First-principles data

formula  symmetry  case  functional  remark  result  measured
AlBN₂  P6̄m2, hexagonal  at a pressure of 1 GPa  PBEsol0  -  computed band gap 4.08 eV  -
Au₂PbP₂  Cmcm, orthorhombic  biaxially strained by -1.5% in the (010) plane  PET-OMat-S (machine-learned potential)  -  energy relative to the unstrained cell 4.635 meV/atom; mean in-plane stress, positive in tension -2.315 GPa  -
NiAs-type NiSb  -  -  GGA-PBEsol  -  formation energy -0.32 eV/atom  formation enthalpy -66.2 kJ/mol, or -0.343 eV/atom (γ)
Al₄NPSb₂  R3m, rhombohedral  at a pressure of 2 GPa  r2SCAN meta-GGA  -  lattice constant a 3.897 Å; lattice constant c 39.06 Å; density 3.845 g/cm³; mean distance to the nearest neighbour 2.286 Å; shortest distance from P to its first shell of neighbours 2.331 Å; longest distance from P to its first shell of neighbours 2.393 Å  -
Mg₃Y₂As₄  P4̄3m, cubic  +1.5% biaxial strain parallel to (001), zero out-of-plane strain  GGA-PBE  -  hole mass (harmonic mean over directions) 0.492 m_e; energy relative to the unstrained cell 4.363 meV/atom; mean in-plane stress, positive in tension 1.565 GPa  -
β-Ga2O3  C2/m  -  HSE06@PBE  -  computed band gap 4.01 eV  band gap 4.9 eV (bulk)
Sn₂HfGeSi₂N₈  Pm, monoclinic  biaxially strained by +0.8% in the (001) plane  DFT-LDA  doubtful  hole mass (harmonic mean over directions) 1.376 m_e  -
AlGaZnO₄  R3m, rhombohedral  -  DFT-LDA  -  volume 10.1 Å³/atom  -
cubic SrNbO₃  -  -  DFT-LDA  -  formation energy -3.18 eV/atom  -
InB₃N₄  P4̄3m, cubic  -  rSCAN  -  computed smallest direct gap 3.869 eV  -
Sr₂TiSnO₆  I4/m, tetragonal  -  GGA-PBE  -  formation energy -2.61 eV/atom  -
HfTiCu₂Ge₂  Cmmm, orthorhombic  -  GGA-PBEsol  -  density 9.233 g/cm³; mean distance to the nearest neighbour 2.552 Å; lattice constant a 5.208 Å; lattice constant b 13.22 Å; lattice constant c 5.211 Å  -
Sc₃BiO₆  R3, rhombohedral  -  GW (G₀W₀@PBE)  -  computed band gap 4.11 eV  -
WVGeSi₃  Cm, monoclinic  -  r2SCAN meta-GGA  -  density of states within about 0.2 eV of the Fermi level 0.313 states/eV per atom  -
Li₂VNbO₆  R3̄, rhombohedral  -  GGA-PBE  -  hole mass (harmonic mean over directions) 1.779 m_e; shear modulus (Hill average) 99.46 GPa; Young's modulus (Hill average) 242.2 GPa; elastic constant C11 276.3 GPa; elastic constant C12 56.38 GPa  -
Bi₂InSbSe₆  -  freestanding sheet  HSE06@PBE  doubtful  ionization energy 5.78 eV  -
Ba3ZrTi2O9  P4/mmm  -  r2SCAN meta-GGA  -  volume 13.5 Å³/atom  -
TiNi  P4/nmm, tetragonal  +3% biaxial strain parallel to (001), zero out-of-plane strain  optB86b-vdW  -  density of states at the Fermi level 1.422 states/eV per atom; mean Fermi velocity 1.864 10⁵ m/s; energy relative to the unstrained cell 22.99 meV/atom; mean in-plane stress, positive in tension 8.474 GPa  -
NbWTe₄  P6̄m2, hexagonal  biaxially strained by +2% in the (0001) plane  optB88-vdW  -  density of states within about 0.2 eV of the Fermi level 0.548 states/eV per atom  -
GeSi₅  C2/m, monoclinic  uniaxially strained by -2% along [010]  GLLB-SC  -  computed smallest direct gap 0.947 eV  -
Sn₅C₃  P4̄3m, cubic  -  GGA-PBE  -  Poisson's ratio (Hill average) 0.306; Vickers hardness (empirical estimate) 5.330 GPa; longitudinal speed of sound in a polycrystal 4.488 km/s; transverse speed of sound in a polycrystal 2.374 km/s; elastic Debye temperature 287.0 K  -
CdMnSSe  R3m, rhombohedral  -  GGA-PBEsol  -  net magnetic moment 0.00 μB/atom  -
Ge3Si3N8  R3  -  GGA-PBE  doubtful  hole mass (harmonic mean over directions) 1.517 m_e  -
Pb₄Se₃Te  C2/m, monoclinic  biaxially strained by -0.75% in the (100) plane  GGA-PBE  doubtful: the gap is so narrow that the bands may be crossed or inverted  computed band gap 0.10 eV  -